DFT results

amorphous In-Ga-Zn oxide (In:Ga:Zn = 5:1:3), O atom (bonded to 2 In and 2 Zn at 1.92 to 2.20 Å), defect-free, quenched sample 5 / LAK on r2SCAN geometries (remark: such values missed their lab check; a learned potential made the glass) / ¹⁷O QCC (C_Q) 1.98 MHz